The etch step (*Si)2(*SiF)SiF + NF3(g) → (*Si)(*SiF)SiF2 + *Si(NF2) (NF3 breaking the Si-Si back bond) on Si(100)-(2×1):F with one F per dimer atom (simulation cell of 1.18 nm²) was studied in rev-vdW-DF2//r²SCAN+rVV10 (remark: not checked against measurements), where its binding energy of the reactant to the surface (negative if bound) equals -0.18 eV and its reaction energy at the most favourable site found (product relative to separated reactants) equals -2.15 eV.